{"compound": "Nb4Ru4CN3", "space_group": "No. 107", "method": "rev-vdW-DF2", "D(E) averaged from about 0.4 eV below to about 0.4 eV above EF [states/eV per atom]": 0.686}
{"compound": "IrGa2O6", "space_group": "No. 58", "system": "[100] axis strained uniaxially by -1%", "method": "DFT-r2SCAN", "D(E) averaged from about 0.4 eV below to about 0.4 eV above EF [states/eV per atom]": 0.451, "elastic strain energy [meV/atom]": 0.390, "axial stress under uniaxial loading (tensile positive) [GPa]": -0.818}
{"compound": "ZrB12 (zirconium dodecaboride)", "space_group": "No. 225", "system": "(001) biaxial strain, ε∥ = +2%, ε⊥ = 0", "method": "DFT-HSE06", "D(E) averaged from about 0.4 eV below to about 0.4 eV above EF [states/eV per atom]": 0.089, "elastic strain energy [meV/atom]": 11.38, "average of the two in-plane principal stresses (tension taken as positive) [GPa]": 11.40}
{"compound": "Zr3Fe2Ni", "space_group": "No. 139", "method": "DFT-PBEsol", "D(E) averaged from about 0.4 eV below to about 0.4 eV above EF [states/eV per atom]": 0.848, "near-EF spin polarization [%]": 3.83, "maximum site-projected spin moment [μB]": 0.197}
{"compound": "MnCoNi14", "space_group": "No. 38", "system": "[010] axis strained uniaxially by -3.6%", "method": "DFT-PBEsol", "D(E) averaged from about 0.4 eV below to about 0.4 eV above EF [states/eV per atom]": 1.453, "near-EF spin polarization [%]": -48.10, "maximum site-projected spin moment [μB]": 2.838, "elastic strain energy [meV/atom]": 14.89, "axial stress under uniaxial loading (tensile positive) [GPa]": -13.34}
{"compound": "CoNiSi4", "space_group": "No. 59", "method": "WC", "D(E) averaged from about 0.4 eV below to about 0.4 eV above EF [states/eV per atom]": 0.194}
{"compound": "TiNbAl6", "space_group": "No. 67", "system": "under 8 GPa", "method": "DFT-r2SCAN", "D(E) averaged from about 0.4 eV below to about 0.4 eV above EF [states/eV per atom]": 0.276}
{"compound": "MnPd8", "space_group": "No. 139", "system": "(101)-layered antiferromagnetic order", "method": "DFT-HSE06", "D(E) averaged from about 0.4 eV below to about 0.4 eV above EF [states/eV per atom]": 0.541, "near-EF spin polarization [%]": -51.07, "maximum site-projected spin moment [μB]": 4.561}
{"compound": "Hf4AlC3", "space_group": "No. 194", "method": "MS-PBEl", "D(E) averaged from about 0.4 eV below to about 0.4 eV above EF [states/eV per atom]": 0.215}
{"compound": "FeSbO4", "space_group": "I41md", "system": "no spin", "method": "DFT (LDA)", "D(E) averaged from about 0.4 eV below to about 0.4 eV above EF [states/eV per atom]": 0.605}
{"compound": "Pt3Cd7", "space_group": "Im-3m", "method": "MVS", "D(E) averaged from about 0.4 eV below to about 0.4 eV above EF [states/eV per atom]": 0.359}
{"compound": "Nb2Pd2GeSi", "space_group": "No. 26", "method": "DFT-PBEsol", "D(E) averaged from about 0.4 eV below to about 0.4 eV above EF [states/eV per atom]": 0.580, "GH [GPa]": 80.66, "Young's modulus E in the Hill approximation [GPa]": 213.9, "Poisson's ratio (Hill)": 0.326, "longitudinal acoustic velocity (polycrystalline average) [km s⁻¹]": 5.859, "vt (polycrystal) [km s⁻¹]": 2.977}